First-principles data

gaseous AlH(CH2)(CH3) | ωB97X-D3(BJ) | electric dipole moment 0.84 D
glassy SiO_x at x = 1.75 (Si40O70 structural model), reaction Si-Si + HF → Si-F + H-Si of one molecule with one Si-Si bond, single reaction site chosen for low E_TS, 2.37 Å bond, first shell of attacked Si: 3 O and 1 Si, of leaving Si: 3 O and 1 Si, θ at the leaving atom = 107°, 110° and 112° relative to the bond | rev-vdW-DF2 on r²SCAN+rVV10 geometries (remark: not checked against measurements; the glass is a bond-switching model) | energy of the molecular precursor state relative to the gas-phase molecule plus the empty glass -0.39 eV
gas-phase reaction CHCOH → CHCO + H | PBE0-D3(BJ) | enthalpy change for the reaction at 298 K 276.0 kJ mol⁻¹ | reaction entropy at 298 K and 1 bar 114 J/(mol K)
polar orthorhombic (Pca21) Hf0.5Zr0.5O2 with Ce on 18.8% of the cation sites, relaxed lattice parameters and positions (zero stress), one Hf13Zr13Ce6O64 SQS, no configurational averaging | DFT (PBEsol) | average low-frequency dielectric constant at constant strain 29.1 | clamped static relative permittivity along a (long axis) 24.5 | ε_b at fixed strain (static) 29.9 | ε_cc(0) at fixed strain, c being the polar axis 33.0